DFT results

| crystal | space group | system | theory | density of states within about 0.4 eV of the Fermi level [states/eV per atom] | spin polarisation near the Fermi level [%] | largest spin moment on one atom [μB] |
|---|---|---|---|---|---|---|
| U2Ni3Al | P6_3/mmc | +2.4% strain applied along the [11-20] axis | DFT (LDA) | 1.922 | 12.39 | 0.609 |